Simulation summary

B2GP-PLYP-D3(BJ)//ωB97X-D3(BJ) run on appearance of Ru⁺ from gas-phase RuI under electron impact (co-products: I + 2 e⁻) (remark: not checked against measurements; includes a large, rough spin-orbit shift; an atom's spin-orbit lowering may be too small) finished: reaction threshold energy from thermochemistry at 0 K = 9.77 eV
ωB97M-V/SMD//B3LYP-D4 run on fourth transition state in the aqueous cleavage of the Ti-N bond of Ti(OOH)(OH)2-NHTi(OH)3 (a cluster model of titanium nitride in peroxide) by HO2⁻ (keeping its O-O bond), 3 further explicit waters, etchant at 1 mol/L, a path on which the metal first binds the new group; at this point: Ti-N breaks finished: Wiberg bond order (WBO) of the titanium–nitrogen bond to the leaving group = 0.06, intrinsic atomic orbital (IAO) charge on the Ti center = 1.43 e, charge of the departing N atom in the intrinsic atomic orbital basis = -0.96 e
r2SCAN+SOC run on C15 Bi2K, r2SCAN lattice parameters and atomic positions (remark: without dispersion, so weakly bound layers or chains may lie too far apart) finished: ρ₀λ figure of merit in the constant-mean-free-path approximation = 20.9 ×10⁻¹⁶ Ω m²
CCSD(T)//ωB97X-D3(BJ) run on the gas-phase dissociative electron attachment e⁻ + ClO3 → ClO2 + O⁻ (remark: not checked against measurements) finished: reaction threshold energy from thermochemistry at 0 K = 0.11 eV
a collision-limit estimate on ωB97M(2)//PBE0-D3(BJ) run on the gas-phase reaction HfH(NMe2)3 → Hf(NMe2)3 + H (remark: not checked against measurements) finished: log10 of the upper limit to the high-pressure-limit rate constant (s⁻¹) at 200 °C = -21.8, log10 of the upper limit to the high-pressure-limit rate constant (s⁻¹) at 300 °C = -15.1, log10 of the upper limit to the high-pressure-limit rate constant (s⁻¹) at 400 °C = -10.4
r²SCAN run on α-Al2O3, Zn_{i} center, most stable configuration on the diffusion path (remark: a rival form or path lies close; not checked against measurements) finished: algebraically smallest eigenvalue of P_ij, the elastic dipole tensor, in the +2 charge state with E_F at the valence-band edge (positive if the crystal expands) = 9.5 eV, middle eigenvalue of the elastic dipole tensor, charge state +2, E_F at the valence band maximum (positive for lattice expansion) = 9.5 eV, maximum principal elastic dipole, charge +2, E_F − E_VBM = 0 (positive for expansion) = 40.7 eV
HSE06 on r2SCAN+rVV10 geometries run on In in place of Li at the 180° domain wall on (11-20) in R3c LiNbO3, the Y wall, charge +2, defect at (0.25, 0.25, 0.25) of the non-polar parent's rhombohedral cell, one defect per 82 Å² of wall (remark: not checked against measurements; uncorrected for its images' field, which can attract the wall) finished: activation energy for the domain wall to step through the defect (easier direction) = 0.412 eV, E_a for the wall step through the defect, harder direction = 0.433 eV, overall energy barrier for the domain wall to pass the defect, easier direction = 0.543 eV, E_a for domain-wall motion past the defect (overall, hard direction) = 0.548 eV
r2SCAN+rVV10 run on one Mo atom on substrate-free monolayer 1H-WSe2 with a W-centred vacancy complex that includes all six Se neighbours, three from each face, at the first-order saddle point of the penetration path finished: perpendicular distance from the mid-plane of the sheet = 0.33 Å, Bader charge of Mo = 0.50 e, atomic moment of molybdenum by Hirshfeld analysis = 2.31 μ_B, net spin magnetization = 0 μ_B, shortest molybdenum–tungsten distance = 2.96 Å, deformation energy of the sheet = 1.77 eV
r2SCAN+rVV10//rev-vdW-DF2 run on the reaction CNH* → CN* + H* on Ru/Si-terminated CsCl-type RuSi(110) (remark: the same calculation in rev-vdW-DF2 missed its lab check) finished: E_a from the adsorbed reactant = 1.35 eV
ωB97M-V//ωB97X-D3(BJ) run on gas-phase dissociation ZrCp⁺ → Zr + Cp⁺ (remark: not checked against measurements; an atom's spin-orbit lowering may be too small) finished: ΔE_diss(0 K) = 6.96 eV
HSE06 on r2SCAN+rVV10 geometries run on rutile modification of TiO2, (100) film at -2% biaxial strain, space group Pnnm (remark: not checked against measurements) finished: computed band gap = 3.53 eV
CCSD(T)//ωB97X-D3(BJ) run on the gas-phase dissociation FeH2 → FeH + H (remark: not checked against measurements; spin-contaminated) finished: D_0 = 3.00 eV
r2SCAN+rVV10 run on hydroxylated wurtzite ZnO(0001) with a bridging OH density of 5.6 × 10¹⁴ cm⁻², surface O atom (bonded to H and 2 Zn; accepting an H bond from O; 0.2 Å above the adsorbate-free surface's top heavy atom) beside the adsorbed product of the step O-H* + GaEt3 → O-GaEt2* + C2H6, 0.92 nm⁻² coverage (remark: the slab has an unscreened polarization field; the product may have lower forms) finished: oxygen–hydrogen bond length = 0.96 Å, minimum bond distance r_min(O–Zn) = 2.06 Å, d_max(O–Zn) = 2.08 Å, H···A hydrogen-bond length (accepted from O) = 2.16 Å
LDA run on oxygen-deficient Al-doped rutile TiO2 (2 Ti-site Al and 1 O vacancy in 16 f.u.), most stable configuration found, (001)-oriented film, +2% in-plane biaxial strain, Cm symmetry (remark: not checked against measurements; the rutile cell can't hold a distortion that may lower it) finished: strain energy with respect to the stress-free structure = 24.9 meV per formula unit, average in-plane stress (tensile positive) = 6.3 GPa
DD-r2SCAN run on monoclinic HfO2 (P2_1/c), Vac_{O}-In_{Hf}, 3-fold Hf-coordinated O site, mean distance 2.08 Å, total magnetic moment 0 μB for q = +1 and 1 μB for q = 0 (remark: one charge is never the lowest (negative U); such values missed their lab check) finished: E_em^vert (e⁻ capture, initial q = +1) = 0.93 eV, vertical photoionization energy for electron emission from charge state 0 = 3.81 eV
rev-vdW-DF2 run on reaction Mo(N(CH3)2)3* → Mo(N(CH3)2)2* + N(CH3)2* on Si-terminated hexagonal MoSi2(10-11) (remark: the saddle has no imaginary mode on a rigid slab) finished: d_TS(Mo-N), breaking bond = 2.87 Å, net atomic Bader charges summed over the adsorbate in the transition state = -0.90 e, ZPE correction to the forward barrier = -0.01 eV
scalar-relativistic ωB97M-V run on two-atom system of uncharged B and Os in free space, energies in the center-of-mass system, classical scattering by the repulsive branch of the lowest state identified (remark: not checked against measurements) finished: momentum-transfer cross section at 100 eV = 2.50 Å², momentum-transfer cross section at 300 eV = 1.48 Å², momentum-transfer cross section at 1000 eV = 0.721 Å², momentum-transfer cross section at 3000 eV = 0.330 Å²
ωB97M-V//r2SCAN+rVV10 run on YF3(010), reaction YH* + F* + SiH4(g) → YH2* + SiH3F(g) at a top Y atom (originally bonded to 8 F), 1.66 nm² surface cell (remark: not checked against measurements) finished: ΔE of ligand uptake = 1.26 eV
LAK run on Bi2Zr (Pnnm), crystal structure from r2SCAN, cell edges c, a, b in order of increasing length (remark: without dispersion, so weakly bound layers or chains may lie too far apart) finished: ρ₀λ product along a (constant mean free path approximation) = 136 ×10⁻¹⁶ Ω m², ρ₀λ product along b (constant mean free path approximation) = 60.8 ×10⁻¹⁶ Ω m², ρλ along the c axis at constant λ = 76.5 ×10⁻¹⁶ Ω m², resistivity-mean free path product ρλ in the constant-λ approximation (from the orientationally averaged conductivity) = 81.3 ×10⁻¹⁶ Ω m²
HSE06 (relaxed in HSE06) run on interstitial O2 in a-InGaZnO with In:Ga:Zn = 1:1:2, at a site beside a void where it rests at charge 0 as a triplet O2 molecule, with O bonded to no metal, and O bonded to Zn at 2.36 Å, Zn at 2.44 Å, Fermi level at the conduction band minimum, against O2 gas (remark: a learned potential made the glass; not checked against measurements, and a related check on crystals missed; without dispersion; one site in one model) finished: defect formation energy E^f[X^q] for q = 0 = 1.80 eV, defect formation energy E^f[X^q] for q = -1 = 1.12 eV, defect formation energy E^f[X^q] for q = -2 = 0.35 eV
HSE06 run on interstitial H inside the layer in free-standing monolayer 1T-ZrS2 (remark: a shallow level, mostly set by the cell's size; depends on the cell's size; the same atoms are lower as another defect; one charge is never the lowest in HSE06 (negative U); such values missed their lab check) finished: trap level E_t − E_v (1+/0) = 1.79 eV, trap depth E_c − E_t (1+/0) = 0.26 eV, vacuum-aligned ε(+1/0) = -5.32 eV
PBEsol on r2SCAN geometries run on interstitial Ca in organosilicate glass (SiCOH) with CH2 making up a quarter of the inter-silicon bridges, charge q = +2, E_F − E_VBM = E_g/2, mean of the per-cell minimum-energy sites (remark: not checked against measurements; the glass is a bond-switching model) finished: E_sol (ref. bulk Ca) = -0.66 eV, solution energy with a gas-phase Ca atom as reference = -2.76 eV
r2SCAN ΔSCF on r2SCAN+rVV10 geometries run on (2×1)-reconstructed Si(100) surface with each dimer atom capped by one H, O atom (in ClOS; bonded to S, and to Si of the surface) of reacted SOCl2 (split into ClOS (on Si) and Cl (on Si)), 0.85 nm⁻² coverage (remark: not checked against measurements; other products may be lower) finished: O 1s BE shift (reference: O attached to S in SOCl2 vapor) = -2.14 eV, O 1s initial-state shift vs. S-bound O in SOCl2(g) = -0.33 eV, final-state component ΔE_final of the O 1s shift from O bonded to S in SOCl2 gas = -1.81 eV
HSE06 run on Si2CN4 (Aea2), S_{N} center, at the 8b Wyckoff position with 1 C nearest neighbours, average distance 1.21 Å (remark: this method missed its lab check on levels) finished: no-phonon line energy for electron trapping by the defect in charge state +1 = 3.14 eV, E_rel (e⁻ capture at q = +1) = 1.43 eV, mean phonon energy E_ph for capture of an electron by the +1 charge state = 109 meV, Huang–Rhys factor (lower bound) for electron capture in the +1 charge state = 13.1, classical barrier height E_b for radiationless electron capture at defect charge +1 = 0.51 eV, luminescence peak if a centre of charge +1 captures an electron radiatively = 1.71 eV
HSE06 run on As2Se3 (C2/m), C_{As} center, 4i site, CN = 3 (Se), mean d = 2.47 Å finished: minimum C–Se interatomic distance in charge state +1 = 1.85 Å, off-center distance of the C dopant, charge state +1 = 0.87 Å, minimum C–Se interatomic distance in charge state -1 = 1.83 Å, off-center distance of the C dopant, charge state -1 = 1.28 Å
HSE06-D3(BJ)//r2SCAN+rVV10 run on amorphous SiO2 with 4.1×10¹⁴ OH/cm², reaction [C4H11O2Si]* + Mo(CO)6 → [C4H11O2Si]Mo(CO)5* + CO at a full inhibitor layer of butyltrihydroxysilane (bound by Si(nBu)(OH)3 + H* → SiC4H11O2* + H2O; 2.8 per nm²), 1.45 nm² supercell (remark: not checked against measurements; an unconfirmed saddle; one patch of a glass that a learned potential made; the slab has a lower form) finished: transition-state energy relative to the separated reactants = 0.77 eV, activation barrier relative to the adsorbed state = 1.48 eV
transition-state theory on r2SCAN+rVV10 run on bare W(110), reaction [S]* + HfI4 → I* + [S]HfI3* at a full inhibitor layer of butanethiol (bound by BuSH → C4H9* + S* + ½ H2; 2.7 per nm²), 1.48 nm² cell, gas at 10 Pa (remark: not checked against measurements; the product can fall back, so it assumes a further step that takes 1 s; with estimated vibrations) finished: log10 of the net turnover frequency in s⁻¹ at 150 °C, neglecting competing reactions = -5.8, log10 of the net turnover frequency in s⁻¹ at 250 °C, neglecting competing reactions = -7.4, log10 of the net turnover frequency in s⁻¹ at 350 °C, neglecting competing reactions = -8.5
ωB97M-V/SMD//B3LYP-D4 run on the first intermediate in the aqueous cleavage of the Ge-Si bond of GeH(OH)2-SiH3 (a cluster model of SiGe) by F⁻, 3 further explicit waters, etchant at 1 mol/L, associative path; at this point: adduct finished: Wiberg bond order (WBO) of the germanium–silicon bond to the leaving group = 0.94, intrinsic atomic orbital (IAO) charge on the Ge center = 1.03 e, charge of the departing Si atom in the intrinsic atomic orbital basis = 0.40 e, Wiberg bond order of the new Ge–F bond = 0.29
binary-encounter-Bethe (BEB) theory on Hartree-Fock orbitals with an ωB97M-V threshold run on gaseous ZrF4(OMe2), name: (dimethyl ether)tetrafluorozirconium (remark: not checked against measurements; Hartree-Fock's electronic state may differ from DFT's) finished: 100 eV total electron ionisation (EI) cross-section = 13.3 Å², 200 eV total electron ionisation (EI) cross-section = 11.9 Å², 500 eV total electron ionisation (EI) cross-section = 7.71 Å², 1000 eV total electron ionisation (EI) cross-section = 4.87 Å²
ωB97M-V//r2SCAN+rVV10 with a CCSD(T) cluster correction run on 2×1-reconstructed Si0.5Ge0.5(100) surface, one H per dimer atom, etch step (*Si)2(*SiH)GeH + H2O(g) → (*Si)(*SiH)GeH(OH) + *SiH (H2O breaking the Ge-Si back bond), initial Ge site coordination: 1 H at 1.54 Å + 3 Si at 2.40/2.41/2.44 Å, A_cell = 1.22 nm² (remark: not checked against measurements; one random arrangement of the alloy) finished: adsorption energy before reaction (negative if bound) = -0.24 eV, ΔE from the separated reactants to the product = 0.74 eV
r2SCAN+rVV10 run on Mo(110) whose terrace holds 0.9 F atoms per nm², etch step *MoO2 + *F → MoO2F(g) (the Mo is an adatom, and takes F from the terrace), 1.12 nm² surface cell (remark: not checked against measurements; the open-shell product is less sure) finished: max_(i<j) (E_j − E_i) along the reaction path, including desorption = 5.66 eV
r2SCAN+rVV10 run on bare Co(0001), reaction MoO2Cl2 → MoOCl2* + O* (dissociative adsorption), 0.84 nm² cell (remark: not checked against measurements; other bonds change too) finished: ΔE_rxn from the separated reactants to the product = -2.20 eV